{"compound": "intermetallic LaCo₂Zn₉", "space_group": "I4₁/amd", "method": "r2SCAN", "electrons per atom (filled shells, Zn 3d)": 10, "band centre from the Fermi level (filled shells, Zn 3d) [eV]": -7.47}
{"compound": "titanium zinc silicide (TiZn₂Si)", "space_group": "P4/mmm", "method": "r2SCAN", "electrons per atom (filled shells, Ti 3d)": 3.4, "band centre from the Fermi level (filled shells, Ti 3d) [eV]": -2.20, "electrons per atom (filled shells, Zn 3d)": 9.9, "band centre from the Fermi level (filled shells, Zn 3d) [eV]": -8.05, "electrons per atom (filled shells, Si 3p)": 3.5, "band centre from the Fermi level (filled shells, Si 3p) [eV]": -4.28}
{"compound": "intermetallic Ru₂Zn₃", "space_group": "P4₁32", "method": "r2SCAN", "electrons per atom (filled shells, Ru 4d)": 7.6, "band centre from the Fermi level (filled shells, Ru 4d) [eV]": -3.27, "electrons per atom (filled shells, Zn 3d)": 10, "band centre from the Fermi level (filled shells, Zn 3d) [eV]": -7.71}
{"compound": "manganese ruthenium gallium germanide (Mn₆Ru₆Ga₃Ge)", "space_group": "R3̄m", "method": "r2SCAN", "electrons per atom (filled shells, Mn 3d)": 5.6, "band centre from the Fermi level (filled shells, Mn 3d) [eV]": -3.02, "electrons per atom (filled shells, Ru 4d)": 7.5, "band centre from the Fermi level (filled shells, Ru 4d) [eV]": -2.60, "electrons per atom (filled shells, Ga 4s)": 1.2, "band centre from the Fermi level (filled shells, Ga 4s) [eV]": -7.52}
{"compound": "BaAg2InGa", "space_group": "Imm2", "method": "r2SCAN", "electrons per atom (filled shells, Ba 5p)": 6.0, "band centre from the Fermi level (filled shells, Ba 5p) [eV]": -13.78, "electrons per atom (filled shells, Ag 4d)": 9.8, "band centre from the Fermi level (filled shells, Ag 4d) [eV]": -4.90, "electrons per atom (filled shells, In 5s)": 1.3, "band centre from the Fermi level (filled shells, In 5s) [eV]": -5.48}
{"compound": "rubidium magnesium indium bromide (Rb₂Mg₂InBr₇)", "space_group": "I4/mmm", "method": "r²SCAN+rVV10", "electrons per atom (filled shells, Rb 4p)": 6.0, "band centre from the valence band top (filled shells, Rb 4p) [eV]": -9.43, "electrons per atom (filled shells, In 5s)": 2.0, "band centre from the valence band top (filled shells, In 5s) [eV]": -1.75, "electrons per atom (filled shells, In 5p)": 0.7, "electrons per atom (filled shells, Br 4p)": 5.7}
{"compound": "K₂MgGeTe₄", "space_group": "I4̄2m", "method": "r²SCAN+rVV10", "electrons per atom (filled shells, K 3p)": 6.0, "band centre from the valence band top (filled shells, K 3p) [eV]": -13.72, "electrons per atom (filled shells, Ge 4s)": 1.4, "band centre from the valence band top (filled shells, Ge 4s) [eV]": -8.75, "electrons per atom (filled shells, Ge 4p)": 2.5, "electrons per atom (filled shells, Te 5s)": 1.8}
{"compound": "barium manganese tin bromide (BaMnSn₂Br₈)", "space_group": "P1̄", "method": "r²SCAN+U+rVV10", "electrons per atom (filled shells, Sn 5p)": 1.5, "electrons per atom (filled shells, Br 4p)": 5.5, "band centre from the valence band top (filled shells, Br 4p) [eV]": -1.94}